Q: What does PBEsol give for MoAl₄ in #87?
A: The density of states within about 0.2 eV of the Fermi level is 0.520 states/eV per atom.

Q: What does LDA give for SbO₂At in #63?
A: The density of states within about 0.2 eV of the Fermi level is 0.515 states/eV per atom.

Task: estimate the HSE06 result for In₂NAs in #156 (+3% biaxial strain in the (10-10) plane).
Answer: density of states within about 0.2 eV of the Fermi level 0.122 states/eV per atom

Task: estimate the r2SCAN result for MgAl8 in I4/mmm (remark: doubtful).
Answer: density of states within about 0.2 eV of the Fermi level 0.337 states/eV per atom

Q: What does r2SCAN give for CrW2CN2 in C2 (at 5 GPa)?
A: The density of states within about 0.2 eV of the Fermi level is 0.276 states/eV per atom, the spin polarisation near the Fermi level is 56.71 % and the largest spin moment on one atom is 1.773 μB.

Q: What does HSE12s+SOC give for ZrNiAuAl in #164?
A: The density of states within about 0.2 eV of the Fermi level is 0.408 states/eV per atom.

Q: What does rSCAN give for LiTcF₆ in #225?
A: The density of states within about 0.2 eV of the Fermi level is 1.669 states/eV per atom.

Task: estimate the PBEsol result for CsKO₂Cl in #8.
Answer: density of states within about 0.2 eV of the Fermi level 1.759 states/eV per atom, shear modulus (Hill average) 6.74 GPa, Young's modulus (Hill average) 17.94 GPa, Poisson's ratio (Hill average) 0.332, longitudinal speed of sound in a polycrystal 2.985 km/s and transverse speed of sound in a polycrystal 1.498 km/s

Task: estimate the LDA result for HfPdCuSn in F-43m.
Answer: density of states within about 0.2 eV of the Fermi level 0.324 states/eV per atom, mean Fermi velocity 7.113 10⁵ m/s, shear modulus (Hill average) 39.63 GPa, Young's modulus (Hill average) 110.4 GPa, elastic constant C11 190.4 GPa and elastic constant C12 163.9 GPa

Q: What does LDA give for IrAl₃ in #63?
A: The density of states within about 0.2 eV of the Fermi level is 0.220 states/eV per atom.

Task: estimate the r²SCAN+SOC result for TiAlSi in #189 (on the lattice of ScAlSi).
Answer: density of states within about 0.2 eV of the Fermi level 0.788 states/eV per atom

Task: estimate the r²SCAN+SOC result for ordered W₂.₅Mo₀.₅Al in #115.
Answer: density of states within about 0.2 eV of the Fermi level 0.404 states/eV per atom

Task: estimate the PBEsol result for CoGaAl2 in Cmcm.
Answer: density of states within about 0.2 eV of the Fermi level 0.382 states/eV per atom, shear modulus (Hill average) 56.58 GPa, Young's modulus (Hill average) 146.2 GPa, Poisson's ratio (Hill average) 0.292, longitudinal speed of sound in a polycrystal 5.933 km/s and transverse speed of sound in a polycrystal 3.214 km/s

Task: estimate the r2SCAN result for MoAlN₂ in #141.
Answer: density of states within about 0.2 eV of the Fermi level 0.328 states/eV per atom

Q: What does r2SCAN give for CoSn₂ in #140 (-3% uniaxial strain along [110])?
A: The density of states within about 0.2 eV of the Fermi level is 0.469 states/eV per atom, the energy relative to the unstrained cell is 10.23 meV/atom and the uniaxial stress, positive in tension is -5.924 GPa.

Task: estimate the HISS result for Mo₃AlGa₂Sb₃ in #42 (-2.4% biaxial strain in the (100) plane, other dimensions held).
Answer: density of states within about 0.2 eV of the Fermi level 0.045 states/eV per atom, energy relative to the unstrained cell 29.32 meV/atom and mean in-plane stress, positive in tension -12.56 GPa